MeCp-precovered Rh(111) (1.9 ligands/nm²) with adsorbed CH3O, slab cell with a surface area of 1.57 nm²; rev-vdW-DF2; shortest O-Rh distance (adsorbate O, surface Rh) 2.13 Å; C–H bond length in the adsorbate 1.10 Å; C–O bond length in the adsorbate 1.42 Å